{"formula": "ordered In0.5Ga0.5F2", "sg": "C2/m, No. 12", "xc": "r²SCAN", "nearest-neighbour Ga–F distance [angstrom]": 1.85, "nearest-neighbour In–F distance [angstrom]": 2.62}
{"formula": "Ag1 Cl6 Pd1", "sg": "C2/c, No. 15", "xc": "r²SCAN+rVV10", "nearest-neighbour Pd–Cl distance [angstrom]": 2.30, "nearest-neighbour Ag–Cl distance [angstrom]": 2.49}
{"formula": "As3 Ir4 La2 Sc1", "sg": "P-4m2, No. 115", "xc": "r²SCAN", "nearest-neighbour Ir–As distance [angstrom]": 2.46, "nearest-neighbour Sc–Ir distance [angstrom]": 2.65, "nearest-neighbour La–As distance [angstrom]": 3.17}
{"formula": "La2 N3 V1", "sg": "Immm, No. 71", "xc": "r²SCAN", "nearest-neighbour V–N distance [angstrom]": 1.96, "nearest-neighbour La–N distance [angstrom]": 2.61}